Calculated properties

With r2SCAN, we obtain for a substitutional phosphorus impurity at the selenium site (next to 2 Mn and 3 Ni) in a sheet of MnCoNiSe3 (1 out of 18) (remark: doubtful: the cells may be in different spin or electronic states, so their differences needn't come from the stated change) a D(E) averaged from about 0.4 eV below to about 0.4 eV above E_F of 0.494 states/eV per atom, a spin polarization around the Fermi energy of 29.10 %, a M_tot per cell of 31.73 Bohr magnetons and a largest on-site spin moment of 3.946 Bohr magnetons.

Calculations on CoPS (cobalt phosphosulfide) [P21/c] with PBEsol yield a volume per atom of 13 Å3/atom.

With HSE06, we obtain for the (100) surface of K3VO4 [I-42m] (11.1 Å film) an average nearest-neighbour interatomic distance of 2.068 Å, a geometric slab thickness excluding atomic radii of 9.287 Å and a minimum interatomic distance of 1.699 Å.

With LDA, we obtain for the (110) surface plane of NaO2Cl [C2/c] (film 12.9 angstroms in thickness) an electron affinity of 2.5 eV.

Calculations on the (110) surface plane of Co2AlSi [P4/mmm] (film 3.8 angstroms in thickness) with r2SCAN (remark: doubtful) yield a work function of 4.9 eV.

With r2SCAN, we obtain for Ca3Cu7ZnAg [R-3m] a theoretical density of 6.152 g/cm^3, an average nearest-neighbour interatomic distance of 2.664 Å, an a-axis length of 5.212 Å, a c of 50.82 Å and an average bond length from Ag to its 12 closest atoms of 2.845 Å.

Calculations on a substitutional bismuth impurity at the germanium site (site 1 of 5) in Sn3Si3CGe5 [Cm] (1 out of 15) with PBEsol yield a D(E) averaged from about 0.4 eV below to about 0.4 eV above E_F of 0.155 states/eV per atom.

Calculations on Ti3Ge [Pm-3n] with r²SCAN+rVV10+SOC yield a D(E) averaged from about 0.4 eV below to about 0.4 eV above E_F of 1.322 states/eV per atom.